Simulation summary

With HSE06, we obtain for hydrogen interstitial defect in amorphous In-Ga-Zn oxide of metal composition In:Ga:Zn = 5:1:3 (mean of the samples) (remark: a learned potential made the glass; not checked against measurements; the RPA puts such levels lower in energy; some of its traps are shallow in r2SCAN, and may ionise in a larger cell) an energy of the conduction band minimum relative to the (+1/-1) transition level, between each charge state's most favourable site of -0.94 eV. With r2SCAN+rVV10, we obtain for the etch step (*Si)SiCl3 → *SiCl + SiCl2(g) (SiCl2 leaving; once the site has reacted with 2 Cl2; Ge in place of one of the site's Si neighbours) on Si(100)-(2×1) slab fully Cl-capped at the dimers, one Cl per dimer atom (1.18 nm² supercell) (remark: not checked against measurements; includes the strain of a crowded layer) a reaction energy with products at infinite separation, best site found of 0.80 eV and an energy change of the surface reaction up to the adsorbed products, without desorption of 0.69 eV. With LAK on r2SCAN geometries, we obtain for an In atom (bonded to 5 O and 1 H; to 6 O without the defect; 1.95 Å from the defect) at an O vacancy holding two H (charge +2; as one H on metal and a hydroxyl; the missing O was bonded to 1 In and 2 Ga; nearest metals In at 2.0 Å, Ga at 2.2 Å, Ga at 2.2 Å, Ga at 3.2 Å and In at 3.3 Å) in a-InGaO (In:Ga = 1:1) (remark: such values missed their lab check, which had only other elements; a learned potential made the glass; the structure isn't a minimum in HSE06) a ¹¹⁵In quadrupolar coupling constant C_Q of 135 MHz. With harmonic transition-state theory on optB88-vdW//rev-vdW-DF2, we obtain for *SiClF<sub>2</sub> → *SiClF + *F on NiSi<sub>2</sub>(111) (Si-terminated) (remark: the same calculation in rev-vdW-DF2 missed its lab check on barriers) a log10 of the forward rate constant in s⁻¹ at 200 °C of 1.1, a log10 of the forward rate constant in s⁻¹ at 300 °C of 3.1, a log10 of the forward rate constant in s⁻¹ at 400 °C of 4.5 and a log10 of the reverse rate constant in s⁻¹ at 300 °C, per site at unit coverages of 5.2. With PBE0-D3(BJ)/SMD//B3LYP-D4, we obtain for F⁻-mediated splitting of SiH<sub>2</sub>(GeH<sub>3</sub>)-GeH<sub>3</sub> (SiGe model cluster) at its Si–Ge bond under aqueous conditions (with 3 extra explicit water molecules and 1 M etchant, via an associative route other than the lowest route identified) (remark: this method missed its lab check; rough, as a constrained structure stands in for a saddle; ωB97M-V's barriers for Ge and SiGe are far above those from measured etch rates) an effective activation Gibbs energy at 25 °C (maximum rise above the lowest preceding minimum, reactants included) of 90.9 kJ mol⁻¹. Calculations on the reaction C4H7O2* + H* → C3H8 + CO2* at a full inhibitor layer of butanoic acid (bound by nPrCOOH + OH* → C4H7O2* + H2O; 4.5 per nm²) on a-Al<sub>2</sub>O<sub>3</sub> slab with 7.2 surface OH per nm² (surface cell area 1.11 nm²) with r2SCAN+rVV10 (remark: this method missed its lab check on layers' densities and losses; one patch of a glass that a learned potential made; the slab has a lower form) yield an E<sub>a</sub> of 2.53 eV. Calculations on the splitting by HF<sub>2</sub>⁻ dissolved in water of the Si-Si bond between adjacent SiH<sub>2</sub> units of the ring SiH<sub>2</sub>(SiH<sub>2</sub>)<sub>3</sub> (a cluster standing in for amorphous silicon) (3 extra explicit H2O, [etchant] = 1 M, associative pathway) with DLPNO-CCSD(T)/CBS//B3LYP-D4 plus ωB97M-V/SMD solvation (remark: this method missed its lab check; the change with temperature is unreliable) yield a log10 of the Eyring rate constant per bond (s⁻¹) at 80 °C and 1 M etchant of 2.1. Calculations on a freestanding (112)-oriented tetragonal HfO<sub>2</sub> (P42/nmc) thin film with a thickness of 8 cation layers (reference cell for hkl: 3.6 × 3.6 × 5.2 Å, adsorbate loading per face: 2 H<sub>2</sub>O per 36 Å²) with one-shot HSE06 on r2SCAN+rVV10 orbitals and geometries (remark: the same calculation in r2SCAN+rVV10 missed its lab check; it may have no barrier to the lower form; only metastable) yield a specific surface energy (mean of both faces, relative to the crystal and free H2O at 0 K) of 0.24 J/m2 and a ΔE<sub>ads</sub> per H<sub>2</sub>O vs. the bare slab (exothermic if negative) of -1.649 eV.